Computed values

* ZnF2(110), reaction Zn* + 2 F* + 2 Hhfac(g) → Zn vacancy + Zn(hfac)2(g) + 2 HF(g) at a top Zn atom (originally bonded to 5 F), 1.65 nm² cell: rev-vdW-DF2//r²SCAN+rVV10 (remark: r2SCAN+rVV10 missed its lab check on which materials etch; a structure isn't fully relaxed) net reaction energy per atom removed 2.09 eV
* bare Ru(0001) slab, reaction Ru(EtCp)(dmpd) → C14H19Ru* + H* (by C-H scission; Ru(EtCp)(dmpd) = (2,4-dimethylpentadienyl)(ethylcyclopentadienyl)ruthenium) at a full inhibitor layer of 3-hexyne (bound by hexyne → C6H9* + ½ H2; 3.2 per nm²), less one molecule per cell,, 1.57 nm² cell, gas at 10 Pa: transition-state theory on optB88-vdW//r²SCAN+rVV10 (remark: not checked against measurements; an unconfirmed saddle; assumes that the H is carried off; with estimated vibrations) lg(r_net / s⁻¹) per site, competing pathways excluded, T = 150 °C -8.9, lg(r_net / s⁻¹) per site, competing pathways excluded, T = 250 °C -7.4, lg(r_net / s⁻¹) per site, competing pathways excluded, T = 350 °C -6.3
* coplanar C_S–V_S defect pair in 2D 2H-WS2 (free-standing monolayer): dielectric-dependent range-separated hybrid r²SCAN (remark: such values missed their lab check) (+/0) defect level above the top of the valence band 0.12 eV, (+/0) defect level below the bottom of the conduction band 2.81 eV, Fermi-level position of the +1/0 charge-state transition, with the vacuum level as zero -6.32 eV, (0/-) defect level above the top of the valence band 1.56 eV, (0/-) defect level below the bottom of the conduction band 1.37 eV, Fermi-level position of the 0/-1 charge-state transition, with the vacuum level as zero -4.88 eV
* the gas-phase dissociative electron attachment e⁻ + Hf(SH)3 → Hf(SH)2 + SH⁻: r²SCAN-D4//ωB97X-D3(BJ) (remark: not checked against measurements) reaction threshold energy from thermochemistry at 0 K 1.92 eV
* Al(CH3)2Cl adsorbed on Al/Rh-terminated RhAl(110): rev-vdW-DF2 smallest bond length between Al of the adsorbate and Rh of the surface 2.52 Å, shortest adsorbate-surface Al-Al bond length 2.84 Å, smallest bond length between C of the adsorbate and Rh of the surface 2.25 Å, smallest bond length between Cl of the adsorbate and Al of the surface 2.50 Å, longest aluminum-carbon bond length in the adsorbate 2.31 Å, Al-Cl bond length of the adsorbed species 2.32 Å
* isolated slab with 5 metal-atom layers built from bulk ferroelectric Pca21 ZrO2 in the (111) orientation, polar axis c, with 3 H2O taken up on each face per 46 Å² cell: r²SCAN+rVV10 (remark: not checked against measurements) ⟨q_Bader⟩ of cations in cation layer 1 (numbered from the surface that P points to) 2.68 e, ⟨q_Bader⟩ of cations in cation layer 2 (numbered from the surface that P points to) 2.68 e, ⟨q_Bader⟩ of cations in cation layer 3 (numbered from the surface that P points to) 2.68 e, ⟨q_Bader⟩ of cations in cation layer 4 (numbered from the surface that P points to) 2.68 e, ⟨q_Bader⟩ of cations in cation layer 5 (numbered from the surface that P points to) 2.69 e
* oxygen vacancy in amorphous mixed In–Ga oxide, metal ratio In:Ga = 3:1, mean over samples: HSE06 (relaxed in HSE06) + transition-state theory with r²SCAN prefactors (remark: a learned potential made the glass; not checked against measurements) log₁₀ Dq (cm² s⁻¹), q = +2, at 100 °C -20.6, log₁₀ Dq (cm² s⁻¹), q = +2, at 200 °C -16.5, log₁₀ Dq (cm² s⁻¹), q = +2, at 300 °C -13.8, log₁₀ Dq (cm² s⁻¹), q = +2, at 400 °C -12.0
* gaseous SnPhCl3, name: trichloro(phenyl)tin: ωB97M-V without VV10//ωB97X-D3(BJ) μ_tot 4.17 D
* rock salt Ga0.75Sc0.25N with compensating vacancies on 2.08% of the cation sites and compensating vacancies on 2.08% of the N sites, stress-free, one quasi-random Ga35Sc12N47 cell: HSE06 on r²SCAN+rVV10 geometries (remark: not checked against measurements) highest occupied level relative to that of the wurtzite phase, aligned at the anions -0.08 eV, conduction-band offset relative to the wurtzite phase, aligned at the anions 0.12 eV
* F-terminated amorphous SiO2 (4.1 F nm⁻²), reaction MoCl5 → MoCl4* + Cl*, 1.45 nm² cell, gas at 10 Pa: transition-state theory on r²SCAN+rVV10 (remark: this method missed its lab check on sticking probabilities; one patch of a glass that a learned potential made; the slab has a lower form; with estimated vibrations) log10 of the prefactor of the reaction from the adsorbed state in s⁻¹ at 250 °C 12.0, log10(k/s⁻¹) from the adsorbed state at 250 °C -13.8
* the aqueous cleavage of the Si-O bond of Si(CH3)3-OSi(CH3)2(OSi(CH3)3) by acid hydrolysis with H3O⁺, 3 further explicit waters, etchant at 1 mol/L, direct path with no adduct: B3LYP-D4/C-PCM (remark: this method missed its lab check; probably too high, as the hydronium must stay beside the bond) Gibbs energy change at 25 °C on going from the structure at the foot of the ωB97M-V barrier to the one at its top 94.3 kJ mol⁻¹
* gaseous Sr(O2CH)2, name: bis(formato)strontium: PBE0-D3(BJ)//ωB97X-D3(BJ) (remark: not checked against measurements) vertical IE 9.92 eV, first adiabatic ionization energy (cation relaxes to a rearranged structure) 9.45 eV, electron affinity E(optimized neutral) − E(optimized anion) 0.49 eV, negative-ion vertical detachment energy 0.78 eV
* AlN (P63mc), ordered alloy with B on 1 of 2 Al sites, wurtzite structure, neutral AlBN2 cell of symmetry P3m1, B fills whole (0001) planes, in tension along [0001], other stresses relaxed: PBEsol true stress in tension at 15% strain 55.5 GPa, true stress in tension at 16.2% strain 54.9 GPa, true stress in tension at 17.5% strain 53.2 GPa
* interstitial molecular O2 in amorphous In-Ga-Zn-O with In:Ga:Zn of 3:1:1, at a site beside a void where it rests at charge 0 as a triplet O2 molecule, with O bonded to no metal, and O bonded to no metal: HISS (remark: a learned potential made the glass; not checked against measurements, and a related check on crystals missed; one site in one model; includes a lasting rearrangement of the glass) (0/2-) defect level below the bottom of the conduction band 0.81 eV, (0/-) defect level below the bottom of the conduction band 0.79 eV, (-/2-) defect level below the bottom of the conduction band 0.84 eV
* monoclinic hafnium(IV) oxide (#14), Br incorporated on the O sublattice, on the O site with 3 Hf neighbours at a mean 2.08 Å, net spin 0 μB at charge +5 and 1 μB at charge +4: HSE06 (remark: it has rearranged away from the named sites; one charge is never the lowest (negative U); an unsure charge correction) configuration-coordinate difference ΔQ between the q = +5 and q = +4 equilibrium geometries 3.38 amu^½ Å, largest single-atom relaxation between charge states +5 and +4 0.44 Å
* gaseous Nb(SiH3)F4, name: tetrafluoro(silyl)niobium: ωB97X-D3(BJ) largest F–Nb–Si bond angle 116 deg
* amorphous InGaZnO4, O atom (bonded to 1 In, 1 Ga and 2 Zn; 3.60 Å from the defect) at interstitial H (charge +1; as a hydroxyl; nearest metals In at 2.4 Å, Zn at 2.5 Å, Zn at 2.6 Å, In at 2.6 Å and Ga at 2.7 Å): LAK on r²SCAN geometries (remark: such values missed their lab check; a learned potential made the glass) oxygen-17 quadrupolar coupling C_Q 2.94 MHz
* chlorine-passivated Si(100)-2×1 surface with a single Cl on every dimer atom, C atom (in C4H8O; bonded to 2 H and 2 C; one of 2 alike) of reacted butanal (inserted into a surface Si-Si bond), coverage 0.85 per nm²: PBEsol ΔSCF on r²SCAN+rVV10 geometries (remark: not checked against measurements; other products may be lower) core-level C 1s binding-energy shift (relative to C bonded to 2 H and 2 C in gaseous butanal, 1.52 and 1.52 Å from its heavy neighbours) -1.18 eV
* the reaction CH2CH* → CH2C* + H* on Rh(111): harmonic transition-state theory on RPBE//rev-vdW-DF2 base-10 logarithm of the forward reaction rate constant in s⁻¹ at 200 °C 12.1, base-10 logarithm of the forward reaction rate constant in s⁻¹ at 300 °C 12.3, base-10 logarithm of the forward reaction rate constant in s⁻¹ at 400 °C 12.4, log10 of the reverse rate constant in s⁻¹ at 300 °C, per site at unit coverages 7.8
* ZnO (zinc monoxide), N-Zn pair (N_O–Zn_i), charge +2, spin 1/2, about C1 symmetry, nucleus: N with 5 Zn at 1.97 to 2.20 Å, part of the defect and with the most spin: r²SCAN on HSE06 geometries ¹⁴N nuclear quadrupole coupling constant 3.77 MHz, net spin within the atom's Voronoi cell 0.605 electrons
* H-terminated Ge(110) except at the reaction site, reaction Br* + H* → HBr(g) (recombinative desorption) at two bonded surface atoms (Ge-Br and Sn-H), 1.36 nm² cell: rev-vdW-DF2//r²SCAN+rVV10 (remark: not checked against measurements) E_rxn to fully separated products 1.41 eV, energy change of reaction up to the adsorbed products 1.18 eV, E_des of the gaseous product 0.23 eV
* hydroxylated α-Al2O3(0001), with 15.3 bridging OH per nm², band of the bend of CH bonded to two C (mixed with the C-C stretch of CH bonded to two C; the highest in wavenumber of 7 such; one mode per cell) at the reacting site after the step O-H* + Hf(MeCp)2Me(OMe) → O-Hf(MeCp)2(OMe)* + CH4, 1.4 nm² cell: r²SCAN+rVV10 (remark: not checked against measurements; the product may have lower forms) surface-normal component of the infrared intensity per cell 3.5 km/mol
* Si0.5Ge0.5(100) with Si–OH and Ge–H on every dimer, alternating sides along the dimer row, O atom (bonded to Mo; one of 2 alike) of intact adsorbed MoO2Cl2, coverage 0.82 per nm²: r²SCAN ΔSCF on r²SCAN+rVV10 geometries (remark: not checked against measurements; one random arrangement of the alloy; at best metastable, as a reacted form is lower; less sure, as electrons probably drifted into a level that the hole pulls down) O 1s XPS chemical shift referenced to the O atom bonded to Mo in the free MoO2Cl2 molecule -3.26 eV, O 1s core-level shift minus its initial-state part, relative to O bonded to Mo in gas-phase MoO2Cl2 -2.71 eV
* (11-24) twin grain boundary in WC-structure MoP: PBEsol (remark: not checked against measurements) work of separation, W_sep 3.64 J/m2
* clean (100) surface of TiN, reaction Ru(chd)(CO)3 → Ru(chd)(CO)2* + CO* (Ru(chd)(CO)3 = tricarbonyl(1,3-cyclohexadiene)ruthenium), 1.16 nm² cell, gas at 10 Pa: transition-state theory on r²SCAN+rVV10 (remark: this method missed its lab check on sticking probabilities) Arrhenius Ea of the reaction from the adsorbed state at 250 °C 0.66 eV, log10 of the prefactor of the reaction from the adsorbed state in s⁻¹ at 250 °C 13.6, log10(k/s⁻¹) from the adsorbed state at 250 °C 7.3, common logarithm of the rate coefficient for the reverse process (per second) at 250 °C 6.1, base-10 logarithm of the per-site forward rate in s⁻¹ at 250 °C, assuming no reverse reaction 4.1
* MoN(CO)2* fragmentation step giving MoN(CO)* + CO* on an Mo(110) slab: optB88-vdW//rev-vdW-DF2 (remark: the same calculation in rev-vdW-DF2 missed its lab check) transition-state energy relative to the adsorbed reactant 0.31 eV
* amorphous BN (sp²-bonded) containing one interstitial Cu atom, charge +1, Fermi level at mid-gap, mean over cells' lowest sites: DD-PBE0 on r²SCAN geometries (remark: not checked against measurements; the glass is a bond-switching model; the guest binds to a flaw of the glass in some cells; the glass settled further in some cells) solution energy relative to an isolated Cu atom -2.72 eV
* HCl-adsorbed hydroxylated β-Ga2O3(010) (2.9 HCl/nm² on a surface with 5.8 terminal and 5.8 bridging OH/nm²), removal of one surface atom as GaCl3(g), 1.37 nm² cell: r²SCAN+rVV10 (remark: not checked against measurements; an upper bound) removal energy at the easiest site found, with any ligands taken from the surface 3.99 eV
* Si-O bond breaking by H2O, with assistance from NH3, in the water-solvated Si(OSiH3)F2-OSiH3 cluster model of SiO2, 3 further explicit waters, etchant at 1 mol/L, associative path: r²SCAN-D4/SMD//B3LYP-D4 (remark: this method missed its lab check) ΔG‡(25 °C, largest rise from reactants or any earlier minimum) 51.9 kJ mol⁻¹, lg(k/s⁻¹) per bond from Eyring theory at 25 °C and c(etchant) = 1 mol/L 3.7
* gas-phase reaction Zn(OtBu)2 + HF → ZnF(OtBu) + tBuOH: ωB97M-V//PBE0-D3(BJ) (remark: not checked against measurements; the saddle lies below the separated products; the reactants first form a complex; the barrier from the reactants' complex may be much higher) single-step enthalpy of the transition state relative to separated reactants at 298 K -53.0 kJ mol⁻¹, GTS − ΣG(separated reactants) at 298 K and 1 bar, one step -9 kJ mol⁻¹, GTS − ΣG(separated reactants) at 500 K and 1 bar, one step 21 kJ mol⁻¹, GTS − ΣG(separated reactants) at 700 K and 1 bar, one step 53 kJ mol⁻¹
* atomic N adsorbed on Si-terminated tetragonal MoSi2(112) precovered with 16.9 Si per nm², 1.24 nm² cell: optB88-vdW//rev-vdW-DF2 (remark: the same calculation in rev-vdW-DF2 missed its lab check on clean surfaces; the surface itself rearranges; the layer rearranges into a lower form than its reference; the layer has a lower arrangement that the search missed) formation energy relative to NH3(g) and H2(g) -0.05 eV, adsorption energy penalty vs. the clean surface (positive = weaker binding) 0.17 eV
* BaRhIn2 (Cmcm), r2SCAN structure, axes a < c < b: r²SCAN + Boltzmann transport with a constant relaxation time (remark: this method missed its lab check on Hall coefficients for a constant mean free path) ordinary Hall coefficient for B ∥ a and ωcτ ≪ 1 at 295 K (RH < 0 for electrons) -1.31 ×10⁻¹⁰ m³/C, ordinary RH at 295 K (H ∥ b, low-field limit, negative if electron-like) 5.01 ×10⁻¹⁰ m³/C, initial slope dρ_H/dB of the ordinary Hall resistivity at 295 K for B ∥ c (negative if electron-like) 2.46 ×10⁻¹⁰ m³/C, orientationally averaged weak-field ordinary Hall coefficient at 295 K 2.05 ×10⁻¹⁰ m³/C